DFT results

## orthorhombic CrPt (space group Pmma, no. 51)
WC results
remark: not the ground state; doubtful
density of states within about 0.2 eV of the Fermi level: 0.923 states/eV per atom
mean Fermi velocity: 2.734 10⁵ m/s